Calculated properties

At the rev-vdW-DF2 level, half-Heusler HfNiSi(110) (t_film = 8.1 Å) shows an ionisation energy of 4.20 eV.
According to MS2, a two-dimensional structure of ordered GeSe0.25S0.75 (remark: doubtful: it includes the strain energy of another functional's geometry) has a ΔE_mix vs. isostructural 2D GeSe and 2D GeS of 6.396 meV atom⁻¹.
According to PET-OMAD-S (machine-learned potential), TaWMo (Fmm2) has a formation enthalpy of -0.06 eV/atom.
At the HSE06@PBE level, ordered Mg0.5Hg0.5Te(11-20) (#160) (t_film = 4.6 Å) shows an ionisation energy of 5.91 eV.
According to r2SCAN+rVV10, a Fe dopant on a Ge site in rutile germanium dioxide (#136) (1/8 substitution) (remark: doubtful: it includes the strain energy of another functional's geometry) has a substitution energy E_sub of 1.65 eV.
At the SCAN level, MoAlB MAB phase (Cmcm) shows an average DOS within approximately ±0.4 eV of the Fermi level of 0.204 states/eV per atom.
According to DFT-PBE, ilmenite-type magnesium metastannate(11-20) (#148) (t_film = 8.0 Å) has an E_surf of 1.40 J/m2.
According to PBE0@PBE, the (11-20) surface of Al2GaAs3 (P3m1) (6.0 Å film) has an ionisation energy of 5.99 eV.
At the DFT-PBEsol level, a neutral O monovacancy (next to 1 Co, 3 Li and 2 V) in Li3Co2VO6 (#12) (simulation box of 24 atoms) shows a net magnetic moment of the simulation cell (spin only) of 3.999 μ_B and a maximum local spin moment of 1.526 μ_B.
At the DFT (LDA) level, Zr2W2C3 (#160) shows an average DOS within approximately ±0.4 eV of the Fermi level of 0.390 states/eV per atom.
According to DFT-PBE, the (100) surface of SnSiO4 (P-421m) (4.5 Å film) has a calculated smallest direct gap of 2.573 eV.
According to DFT (LDA), a sheet of HfTaS2Te2 (P2/m) (1 layer) (remark: doubtful: it includes the strain energy of another functional's geometry) has a formation enthalpy of -0.93 eV/atom.
According to PET-OMat-S (machine-learned potential), a neutral P-on-B antisite (site 3 of 5) in B5N2P2As (#8) (40 atoms per supercell, pure elements as reference) has an E_f of 1.93 eV.
At the DFT (LDA) level, ordered Hf0.5Zr0.5O2(010) (#7) (t_film = 15.1 Å) shows an electron affinity χ of 3.82 eV.
At the DFT-PBEsol level, ordered In0.5Ga0.5 (#221) shows a unit-cell parameter a of 3.531 Å.
According to DFT-PBEsol, a neutral Mn monovacancy in MnNiF4 (#65) (simulation box of 24 atoms) has a net magnetic moment of the simulation cell (spin only) of 5.001 μ_B and a maximum local spin moment of 4.322 μ_B.
At the DFT-PBEsol level, a neutral Se monovacancy in ordered HgTe0.75Se0.25 (#215) (32 atoms per supercell, pure elements as reference) shows an E_f of 1.38 eV.
According to MACE-MPA-0 (machine-learned potential), ordered Al1.5In0.5SbBi (#42) (remark: doubtful: it includes the strain energy of another functional's geometry) has a mixing energy relative to In2SbBi and Al2SbBi in the P4mm structure of 37.36 meV atom⁻¹.
According to DFT-PBEsol, ordered ZnSe0.6Te0.4 (#44) has a frequency of the lowest Γ-point optical mode (negative values denote imaginary frequencies) of 50.71 1/cm.
At the MACE-MPA-0 (machine-learned potential) level, a neutral Te monovacancy in Y2O2Te (yttrium oxytelluride) (#139) (25 atoms per supercell, pure elements as reference) shows an E_f of 2.39 eV.
According to DFT-PBE, a slab cut parallel to the (100) plane of NbMo5 (~8 Å thick ({111} of the parent cubic lattice), outermost Mo replaced by Re) has a work function of 4.41 eV.
According to DFT-PBE, rock-salt SrSe (Fm-3m) has a modulus of rigidity (Hill average) of 27.12 GPa, a Young's modulus E in the Hill approximation of 66.80 GPa, an elastic tensor component C11 of 93.62 GPa, an elastic tensor component C12 of 15.43 GPa, an elastic tensor component C44 of 21.15 GPa and a Poisson's ratio (Voigt–Reuss–Hill average) of 0.232.
According to DFT-PBE, a Sb dopant on a Mo site (site 2 of 2) in ordered W0.5Mo0.5SSe (#6) (1/4 substitution) (remark: doubtful: the moment doesn't fit the electron count, so bands are partly filled on this k-mesh) has a net magnetic moment of the simulation cell (spin only) of 0.829 μ_B and a maximum local spin moment of 0.179 μ_B.
According to DFT (r2SCAN), Mn3Sn(0001) (#194) (t_film = 4.2 Å) has a magnetic moment per atom of 2.67 Bohr magnetons per atom.